With DFT-r2SCAN, we obtain for W$_{3}$MnB$_{4}$ (space group #25) a real part of the dielectric constant at a wavelength of 633 nm of -0.63 and an imaginary relative permittivity (2nk) at 633 nm of 23.
With DFT-r2SCAN, we obtain for SrPd2As2 (space group I4/mmm) a real part of the dielectric constant at a wavelength of 633 nm of -3.2 and an imaginary relative permittivity (2nk) at 633 nm of 10.
With DFT-r2SCAN, we obtain for Ni$_{2}$IrZn (space group #65) a real part of the dielectric constant at a wavelength of 633 nm of -12 and an imaginary relative permittivity (2nk) at 633 nm of 21.
Calculations on Ca$_{3}$Mg (space group #194) with DFT-r2SCAN yield a real part of the dielectric constant at a wavelength of 633 nm of -8.0 and an imaginary relative permittivity (2nk) at 633 nm of 3.9.